Computed values

- CuDy2TlS4 (Cmcm): DFT (r2SCAN) (remark: 4f levels left out) energy above the ground-state hull 0.0 meV atom⁻¹, density ρ 6.54 g cm⁻³, E_form (SOC) -1.672 eV atom⁻¹
- Zr3Ir2Zn (Pmma): DFT (r2SCAN) ρλ along the worst axis 33.6 ×10⁻¹⁶ Ω m²
- ZnK2S2 (Ibam): r2SCAN+rVV10 electron density-of-states effective mass 0.31 m_e, conduction band effective density of states Nc at 300 K 4.3e+18 cm⁻³, gap to the next-higher conduction band 1.12 eV, effective mass of holes 3.3 m_e, m*_DOS,h 5.7 m_e, effective density of states in the valence band at 300 K 3.4e+20 cm⁻³
- Ni16Ti6Si7 G-phase: DFT (r2SCAN) D(EF) 0.58 per eV per atom
- Zr6RhBi (Pm-3): DFT (r2SCAN) nearest-neighbour Zr–Zr distance 2.65 Å, Zr–Rh nearest-neighbor distance 3.08 Å, Zr–Bi nearest-neighbor distance 3.13 Å
- Zn3Rh2Ni2 (C2/m): DFT (r2SCAN) optical dielectric constant (real part, 633 nm) -8.1, optical dielectric constant (imaginary part, 633 nm) 20
- In3Au10 (P6_3/m): DFT (r2SCAN) D(EF) 0.29 per eV per atom
- BaAl2 (C2/m): DFT (r2SCAN) absorptive part of the interband relative permittivity at 3 eV 15, absorptive part of the interband relative permittivity at 5 eV 4.2
- C14H10Au2CuN6 (P2_1/c): r2SCAN+rVV10 Cu magnetic moment 0.68 μ_B
- Zn6Ni5 (Immm): DFT (r2SCAN) optical dielectric constant (real part, 633 nm) -8.5, optical dielectric constant (imaginary part, 633 nm) 13
- RuTl2KCl6 (Pmmn): r2SCAN+rVV10 formation energy per atom -1.26 eV atom⁻¹
- C22H17P (P2_1): r2SCAN+rVV10 shifted to the HSE06 gap refractive index extrapolated to infinite wavelength 2.00, optical dielectric constant 4.00, refractive index n (λ = 589 nm) 2.22, birefringence Δn at long wavelengths 0.431, birefringence at 589 nm 0.812, photon energy at which the direct absorption coefficient reaches 1 μm⁻¹ 2.61 eV
- In4Au2Sr3 (C2/m): DFT (r2SCAN) elastic modulus c44 31.1 GPa, elastic modulus c55 24.2 GPa, elastic modulus c66 28.5 GPa, elastic modulus c15 -5.6 GPa, elastic modulus c25 -5.7 GPa, elastic modulus c35 -12.2 GPa
- Cu2RhMg (P4/mmm): DFT (r2SCAN) L* 81, a* value -2, CIELAB b* 4, CIELAB chroma C* 4
- GaAuBa2P (P2_1/m): r2SCAN+rVV10 unscreened intraband plasma energy 2.27 eV, minimum Drude plasma frequency over polarization directions 1.47 eV, lowest plasmon energy 10.21 eV, solar absorptance of an opaque sample 60 %, luminous transmittance of a 10 nm thick film 46 %, spectral extent of optical hyperbolicity 0.48 eV
- La5Rh2Pd2 (Cmce): DFT (r2SCAN) Pd 4d PDOS per atom integrated over occupied states 9.2, centroid of the occupied Pd 4d PDOS (EF = 0) -3.39 eV